Simulation summary

With PBE+D3(BJ), we obtain for monoclinic zirconium tin sulfide (ZrSnS4) (space group #12) a mean bond length between the Zr site and its 6 nearest neighbours of 2.571 angstrom.